| Compound | Space group | Theory | Remark | Mean distance d_avg of the 6 nearest atoms from the Mn site [Å] |
|---|---|---|---|---|
| K2MgMnF6 | No. 12 | DFT (PBE) | - | 2.150 |
| manganese metavanadate | No. 12 | DFT (PBEsol) | - | 2.087 |
| MnSSe | No. 10 | rev-vdW-DF2 | - | 2.389 |
| NaLiMn2O4 | No. 10 | DFT (PBE) | - | 2.116 |
| double perovskite Ba2MnMoO6 | No. 225 | DFT (PBE) | doubtful | 2.153 |
| LuAg2MnO4 | No. 12 | DFT (PBE) | - | 2.066 |
| Co5MnO12 | C2/m | PBE+D3(BJ) | - | 1.904 |